Simulation summary

When InGa3N4 (P-4m2) (+2.4% biaxial strain in the (001) plane) is calculated with SevenNet-l3i5 (machine-learned potential), the strain energy per atom is 8.482 meV atom⁻¹ and the half-trace of the in-plane stress tensor (compression negative) is 4.327 GPa.

When SnCdSiGeO7 (P1, triclinic) is calculated with r²SCAN, the electron effective mass is 0.32 m_0.

When a 2D sheet of ZrSnSe4 (zirconium tin selenide) is calculated with r²SCAN, the work function Φ is 6.02 eV.

We ran r²SCAN on Ti3Mn3InAs (Amm2) (remark: doubtful) and found that its total magnetic moment per atom is 0.72 μB per atom.

When RhCu2Al (P2/m) (on the lattice of NiCu2Al) is calculated with PBE, the electronic density of states near the Fermi level (within about 0.2 eV) is 0.404 states/eV per atom and the mean Fermi speed is 5.442 10⁵ m/s.

We ran PET-OMAD-S (machine-learned potential) on TaHfSiGe (Pmm2, orthorhombic) (P = 16 GPa) and found that its cell volume per atom is 15.4 A^3/atom.

When ordered Sn0.25Si0.75C (P3m1, trigonal) (+2.25% (0001) biaxial strain) is calculated with PBE, the cell volume per atom is 12.4 A^3/atom.

We ran MS2 on ordered Ti0.5Zr0.5SSe (P-3m1, trigonal) (remark: doubtful) and found that its electronic density of states near the Fermi level (within about 0.2 eV) is 0.171 states/eV per atom.

We ran PBE on HfW2N3 (hafnium tungsten nitride) (P-3m1, trigonal) and found that its formation energy is -0.42 eV atom⁻¹.

We ran HSE06 on cubic perovskite cesium tin iodide and found that its calculated band gap is 0.34 eV.

We ran PBEsol on TiWTe8 (titanium tungsten telluride) (P422, tetragonal) (-2.4% (001) biaxial strain) and found that its unit cell dimension a is 6.273 Å, its lattice constant c is 6.810 Å, its mass density is 7.762 g cm⁻³, its mean nearest-neighbour (NN) spacing is 2.805 Å, its shortest W nearest-neighbour distance is 2.801 Å and its largest W–ligand distance in the first coordination shell is 2.801 Å.

We ran PBE on Ni3SO6 (R3, rhombohedral) (ferromagnetic order) and found that its calculated band gap is 0.47 eV.